{"formula": "rhombohedral barium bismuthate", "xc": "LAK", "theoretical bandgap [eV]": 0.75}
{"formula": "β-SnS", "sg": "Cmcm", "case": "+2% biaxial strain in the (001) plane", "xc": "HSE12s", "theoretical bandgap [eV]": 0.64, "experiment": "unstrained SnS (orthorhombic, Pnma): band gap 1.09 eV (300 K)"}